AlGaPSb, thin film exposing the (11-20) face, ~8 Å thick, indexed on the ordered crystal's axes, outermost Sb replaced by N | PBE+D3(BJ) | CBM depth below vacuum 3.95 eV